We ran rev-vdW-DF2 on single-layer PtSe2 stacked on polar single-layer Ga2Se3 with the α-In2Se3 structure ((1×1) on (1×1), polar sheet strained to be commensurate, its out-of-plane polarisation away from the PtSe2 stacked on its six-fold coordinated side) (remark: not checked against measurements) and found that its layer-layer binding energy is 20.08 meV/Å^2, its perpendicular distance between facing atomic planes of neighbouring layers is 2.890 Å and its V(top vacuum) − V(bottom vacuum) is -1.247 V. We ran ωB97M-V/C-PCM//B3LYP-D4 on splitting of SiF3–CH3 (a cluster mimicking low-k organosilica) at the Si–C bond by HF2⁻ under aqueous conditions (with 2 extra explicit water molecules and 1 M etchant, via an associative route) (remark: this method missed its lab check) and found that its Gibbs free energy of association of the separated reactants into the reactant complex at 25 °C is 30.7 kJ/mol, its ΔG_TS1 referenced to the separate reactants (Si–F bond making and H transfer, T = 25 °C) is 34.3 kJ/mol, its Gibbs energy change from the separated reactants to the first intermediate (adduct) at 25 °C is 5.0 kJ/mol, its ΔG of the second intermediate vs. separated reactants (adduct, 25 °C) is 49.6 kJ/mol, its Gibbs energy of the third transition state relative to the separated reactants (Si-C breaks and H transfer, 25 °C) is 120.5 kJ/mol and its relative free energy of the product complex (PC) at 25 °C, with the sum of the isolated reactants set to zero is -118.7 kJ/mol. When a Ga atom (with a share of the trapped electrons; neighbours O at 1.86, 1.98 and 2.09 Å; nearest metal Zn at 2.53 Å; 1.61 Å from the defect) at an O vacancy (charge 0; the missing O was bonded to 2 Ga and 1 Zn; nearest metals Zn at 1.4 Å, Ga at 1.6 Å, Ga at 2.6 Å, Ga at 3.2 Å and Zn at 3.5 Å) in amorphous InGaZnO4 (cooled at 3 K/ps) is calculated with r2SCAN ΔSCF (remark: not checked against measurements; a learned potential made the glass), the ΔE_B(Ga 2p) with respect to the pristine-film Ga average is -0.46 eV. We ran HSE06 on a near-interface Si dangling bond with three O back-bonds at SiO2/Si(110) (4.3 Å into the amorphous SiO2 from interface 2, total charge 0, reaction: Si• + H2 → Si-H + H) (remark: one path at one site in one model; this method missed its lab check) and found that its energy at the top of the minimum-energy path relative to the unreacted neutral dangling bond and isolated H2 is 0.59 eV and its reaction energy ΔE_r with non-interacting reactants and non-interacting products is 0.28 eV. We ran HSE06 on Sb_Mo in 2H-MoSe2 (chemical potentials referenced to the elemental phases) (remark: a hybrid suits this metal reservoir poorly; not checked against measurements) and found that its defect formation energy E^f for a mid-gap Fermi level is 4.61 eV, its q minimizing the formation energy E_f(q) at E_F = E_g/2 above the VBM is -1 e, its energy of formation for net charge 0 with the electron chemical potential at the VBM is 4.84 eV, its energy of formation for net charge -1 with the electron chemical potential at the VBM is 5.32 eV and its energy of formation for net charge -2 with the electron chemical potential at the VBM is 6.72 eV. We ran r²SCAN on Al,Y-codoped m-ZrO2 (P21/c), 3.12% Al and 3.12% Y per cation site, compensating V_O on 1.56% of O sites (relaxed lattice parameters and positions (zero stress), one Zr30AlYO63 SQS, no configurational averaging) (remark: not checked against measurements) and found that its total energy difference with respect to the polar Pca2_1 polymorph is -44.1 meV per formula unit. We ran CCSD(T)//PBE0-D3(BJ) on the gas-phase reaction YCp3 + H2O → YCp2(OH) + CpH (remark: not checked against measurements; the saddle lies below the separated products; the barrier from the reactants' complex may be much higher) and found that its enthalpy of activation, ΔH‡, at T = 298 K for a single step, with separated reactants as the zero of enthalpy is 18.1 kJ/mol. When a periodic (110) heterostructure of rutile-structured TiO2 and HfO2 (2 cation layers alternating with 1, no applied stress, P-1 space group) is calculated with HSE06 on r2SCAN+rVV10 geometries (remark: not checked against measurements; the rutile cell can't hold a distortion that may lower it), the calculated bandgap energy is 3.8 eV. We ran r2SCAN+rVV10 on a shorted capacitor of tetragonal (P4mm) KNbO3 (001) between LaO-ended LaNiO3(001) electrodes (17 cation planes thick, ending in NbO2, cubic perovskite LaNiO3 strained to fit the film, abrupt single-domain model) (remark: not checked against measurements) and found that its out-of-plane strain at the film centre with respect to bulk constrained to the same in-plane lattice is -1.0 % and its mean out-of-plane polar shift between the cation and anion sublattices in the bulk is 0.14 Å. We ran r2SCAN+rVV10 on Ru(acac)3 adsorbed on bare Ru(0001) (coverage 0.63 per nm², intact) (remark: partly dissociated, with a bond stretched by over 18%) and found that its largest change in d(C–H) from the free to the adsorbed molecule is 0.108 Å. We ran transition-state theory on optB88-vdW//r2SCAN+rVV10 on the reaction MoCl5 → MoCl4* + Cl* at a full inhibitor layer of pyridine (bound by pyridine → C5H4N* + ½ H2; 4.6 per nm²) on bare Mo(110) (1.54 nm² cell, gas at 10 Pa) (remark: not checked against measurements; each molecule is taken to wait as the bound ion; other bonds change too; the adsorbed precursor is ionized, so this holds only at about one per cell; the product can fall back, so it assumes a further step that takes 1 s; with estimated vibrations) and found that its log10 of the site-normalized net reaction rate in s⁻¹ at 250 °C, with competing channels neglected is -7.1, its log10 of the site-normalized net reaction rate in s⁻¹ at 400 °C, with competing channels neglected is -5.8 and its log10 of the site-normalized net reaction rate in s⁻¹ at 550 °C, with competing channels neglected is -5.2. We ran r²SCAN on fcc Cu(110) with 3.7 Cl atoms per nm², deposited at random and annealed (mean of 2 samples, 108 Å² surface cell) (remark: not checked against measurements) and found that its fraction of reflected electrons with conserved in-plane wavevector is 0.63 and its interband reflection fraction for electrons is 0.00. We ran HSE06 on r2SCAN geometries on the 30 In atoms in amorphous In-Ga-Zn oxide (In:Ga:Zn = 5:1:6) (defect-free, quenched sample 3) (remark: such values missed their lab check, which had only other elements; a learned potential made the glass) and found that its all-site mean magnitude of C_Q (e²qQ/h) for ¹¹⁵In is 232 MHz, its mean absolute ¹¹⁵In quadrupolar coupling constant C_Q over the 3 sites coordinated by 4 O atoms is 397 MHz, its mean absolute ¹¹⁵In quadrupolar coupling constant C_Q over the 13 sites coordinated by 5 O atoms is 223 MHz and its mean absolute ¹¹⁵In quadrupolar coupling constant C_Q over the 14 sites coordinated by 6 O atoms is 206 MHz. We ran scalar-relativistic Hartree-Fock on an isolated pair of neutral B and Na atoms (lowest electronic state found, head-on collision, by centre-of-mass energy) (remark: not checked against measurements) and found that its minimum internuclear distance at a collision energy of 1 eV is 1.855 Å, its minimum internuclear distance at a collision energy of 3 eV is 1.574 Å, its minimum internuclear distance at a collision energy of 10 eV is 1.189 Å, its minimum internuclear distance at a collision energy of 30 eV is 0.859 Å, its minimum internuclear distance at a collision energy of 100 eV is 0.605 Å and its minimum internuclear distance at a collision energy of 300 eV is 0.4173 Å. When Mg_i in cubic CdS in F-43m, No. 216 is calculated with r2SCAN with HSE06 band edges + a hydrogenic model with r2SCAN's band mass (remark: a lower state may be missing), the (+2/+1) double donor level above the valence band is 2.00 eV, the (+2/+1) double donor level below the conduction band is 0.11 eV, the (+1/0) donor level above the valence band is 2.08 eV and the (+1/0) donor level below the conduction band is 0.03 eV. We ran r2SCAN ΔSCF on HSE06 geometries on a Si atom (bonded to 1 P at 2.27 Å and 3 Si at 2.32 to 2.35 Å; bonded to the added P; 2.0 Å into the Si from the Si/SiO2 interface at the channel's upper face) at a Si dangling bond (backed by two Si and one O) with P in place of the Si (charge 0; 0.5 Å into the Si from the Si/SiO2 interface at the channel's upper face) in a stack of HfO2/SiO2/(001) Si heterostructure (remark: atoms' shifts narrowly missed their lab check; one small model of the interface; the frozen core made Si's shifts 12% too large in test molecules) and found that its Si 2p XPS chemical shift from the mean binding energy inside the defect-free silicon is -0.10 eV.